DFT results

## BaCoSe2O8 [#148], neutral O vacancy (4-fold site), cell size N_atoms = 36
DFT (PBEsol) results
net spin moment of the cell: 9 μB
largest spin moment on one atom: 2.518 μB

## TaFe [#221]
HSE06 hybrid DFT results
density of states within about 0.2 eV of the Fermi level: 0.451 states/eV per atom
spin polarisation near the Fermi level: 44.00 %
largest spin moment on one atom: 2.035 μB